crystal	symmetry	functional	energy of formation [eV/atom]
monoclinic Na4H2O2BrCl	Pm	SevenNet-l3i5 (machine-learned potential)	-1.49
tetragonal Au2ZnGeSe4	I-4	MS0	-0.17